Calculated properties

When the (010) surface of IrNiGe2 (P21/m) (7.2 Å film) is calculated with PW91, the surface energy is 1.6 J/m2.

When the (101) surface of TiSb2 (I4/mcm) (10.8 Å film) is calculated with DFT (LDA) (remark: doubtful: it includes the strain energy of another functional's geometry), the surface energy is 1.2 J/m2.